Computed values

r2SCAN ΔSCF on r2SCAN+rVV10 geometries run on bare Si(100), with buckled dimers (p(2×2)), C atom (bonded to H, 2 C and Pt) of intact adsorbed Pt(MeCp)Me3, coverage 0.85 per nm² (remark: its lab check passed, but had no case like this; partly dissociated, with a bond stretched by over 18%; at best metastable, as a reacted form is lower; less sure, as electrons probably drifted into a level that the hole pulls down) finished: C 1s BE (vs. E_vac of the adsorbate-free surface, one-point calibration to experiment) = 289.42 eV
HSE06 ΔSCF on r2SCAN+rVV10 geometries run on dehydrated a-SiO₂ surface carrying free OH groups (1.4 per nm²) alongside strained, exposed Si atoms, C atom (bonded to 3 H and C; 2.8 Å above the adsorbate-free surface's top heavy atom) of intact adsorbed SiMe3(NEt2), θ = 0.69 nm⁻² (remark: its lab check passed, but had no case like this; one small patch, and a learned potential made the glass; the surface is metastable, as it has a lower form) finished: C 1s BE (vs. E_vac of the adsorbate-free surface, one-point calibration to experiment) = 291.44 eV
r2SCAN ΔSCF on r2SCAN+rVV10 geometries run on pristine NiAl(110), C atom (in CH3Cl2Si; bonded to 3 H and Si) of reacted SiMeCl3 (split into CH3Cl2Si (on Ni) and Cl (on Al and Ni)), θ = 1.08 nm⁻² (remark: its lab check passed, but had no case like this; other products may be lower) finished: C 1s core-level binding energy relative to E_F (calibrated against one experimental peak) = 283.99 eV
PBEsol ΔSCF on r2SCAN+rVV10 geometries run on bare Ru(0001) surface, C atom (bonded to H and 2 C, and to Ru of the surface) of intact adsorbed acetylacetone (enol), θ = 0.99 nm⁻² (remark: its lab check passed, but had no case like this) finished: C 1s core-level binding energy relative to E_F (calibrated against one experimental peak) = 284.51 eV
r2SCAN ΔSCF on r2SCAN+rVV10 geometries run on hydroxylated monoclinic HfO2(-111), with 2.3 terminal OH and 2.3 bridging OH per nm², C atom (in C6H15O3Si; bonded to 2 H, O and C; one of 3 alike) of the adsorbed product of the step O-H* + Si(OEt)4 → O-Si(OEt)3* + EtOH, coverage 0.76 per nm² (remark: its lab check passed, but had no case like this; the product may have lower forms) finished: C 1s BE (vs. E_vac of the adsorbate-free surface, one-point calibration to experiment) = 291.26 eV
PBEsol ΔSCF on r2SCAN+rVV10 geometries run on hydroxylated (0001) surface of α-Al₂O₃ with a bridging OH density of 15.3 nm⁻², C atom (in C10H24MoN3; bonded to N and 3 C; one of 2 alike) of the adsorbed product of the step O-H* + Mo(NtBu)2(NMe2)2 → O-Mo(NtBu)2(NMe2)* + HNMe2, θ = 0.73 nm⁻² (remark: its lab check passed, but had no case like this; the product may have lower forms) finished: C 1s BE (vs. E_vac of the adsorbate-free surface, one-point calibration to experiment) = 290.59 eV
r2SCAN ΔSCF on r2SCAN+rVV10 geometries run on bare Mo(110), C atom (bonded to 2 H and 2 C; 4.2 Å above the adsorbate-free surface's top heavy atom) of intact adsorbed HexSH, coverage 0.89 per nm² (remark: its lab check passed, but had no case like this; at best metastable, as a reacted form is lower; the hole is probably overscreened in this small cell; a charge-transfer final state, so the main line may lie higher) finished: C 1s core-level binding energy relative to E_F (calibrated against one experimental peak) = 285.64 eV
RPBE ΔSCF on r2SCAN+rVV10 geometries run on pristine RuAl(110), C atom (in C8H12Pt; bonded to 3 H and C) of reacted Pt(MeCp)Me3 (split into C8H12Pt (on Al and Ru), CH3 (on Al and Ru) and H (on Ru)), θ = 1.00 nm⁻² (remark: its lab check passed, but had no case like this; other products may be lower) finished: C 1s core-level binding energy relative to E_F (calibrated against one experimental peak) = 284.52 eV
r2SCAN ΔSCF on r2SCAN+rVV10 geometries run on amorphous InGaZnO₄ with 6.9 OH groups/nm², C atom (bonded to H and 2 C, and to Ga of the surface) of intact adsorbed InCp, θ = 0.86 nm⁻² (remark: its lab check passed, but had no case like this; one small patch, and a learned potential made the glass; the surface is metastable, as it has a lower form; partly dissociated, with a bond stretched by over 18%) finished: C 1s BE (vs. E_vac of the adsorbate-free surface, one-point calibration to experiment) = 288.61 eV